Computed values

[r2SCAN] InGaZnO₄ quenched into the amorphous state at 270 K ps⁻¹, O atom (neighbours Zn at 1.98 Å (which has 4 O), In at 2.04 Å (5 O), Zn at 2.10 Å (4 O), Zn at 2.11 Å (4 O); 2.33 Å from the defect) at interstitial H (charge 0; as H on metal; nearest metals Zn at 1.7 Å, Ga at 2.4 Å, Zn at 2.5 Å, Ga at 2.8 Å and In at 3.0 Å) (remark: a learned potential made the glass; the structure isn't a minimum in HSE06; this form is never the stable one in HSE06): ¹⁷O a_iso = -47.4 MHz, ¹⁷O hyperfine principal value (smallest in magnitude) = -24.6 MHz, ¹⁷O hyperfine tensor eigenvalue of second-largest magnitude = -24.9 MHz, largest-magnitude principal value of the ¹⁷O hyperfine tensor = -92.7 MHz